DFT results

Q: What does r²SCAN+rVV10 give for monolayer WSSe (S side down) on NiAl(110)?
A: The work of adhesion W_adh for rigid separation is 0.686 J/m2, the interlayer spacing at the contact is 2.424 Å, the work function Φ of the contact is 4.868 eV and the ΔE_vac on adding the sheet is -0.917 eV.